Computed values

HexSH adsorbed on hydroxylated monoclinic ZrO2(-111), with 4.5 bridging OH per nm² (coverage 0.75 per nm², intact) was studied in rev-vdW-DF2//r²SCAN+rVV10 (remark: not checked against measurements; at best metastable, as a reacted form is lower in r2SCAN+rVV10), where its adsorption energy (negative if bound) equals -1.05 eV.